Calculated properties

monoclinic InMg₈Pd₂Pt₄Zn (space group P2/m); r2SCAN-L (remark: doubtful: it includes the strain energy of another functional's geometry); enthalpy of mixing ΔH_mix from the R3̄m end members Mg₄Pt₂PdIn and Mg₄Pt₂PdZn: 1.879 meV/atom